Calculated properties

Boltzmann equation in r²SCAN+rVV10 predicts that GaPrTe2 in P2_1/m has a proportion of κ_L due to wave-like phonon tunnelling at 300 K (Boltzmann equation, r2SCAN) of 14.57 %, a κ_ph anisotropy ratio (max/min, 300 K, r2SCAN-BTE) of 1.17, a lattice thermal conductivity along the least conductive direction at 300 K (BTE, r2SCAN) of 1.04 W/mK, a mean phonon Γ/ω at 300 K (r2SCAN BTE) of 7.17 % and an average lattice thermal conductivity at 300 K (r2SCAN+rVV10) of 1.14 W/mK. r²SCAN+U gives TiGaLiO4 in Imma a magnetic moment per atom of 0.00 Bohr magnetons per atom. r2SCAN predicts that Ga3MnMg2 in R-3m has an enthalpy of formation of -0.19 eV/atom. r²SCAN+rVV10 gives Ti2Ni-type PdMg2 a G-modulus of 32 GPa and an E of 85 GPa.